{"formula": "Ru2AlSi", "sg": "Fm-3m", "xc": "PBE", "shear modulus μ [GPa]": 110, "tensile modulus [GPa]": 285}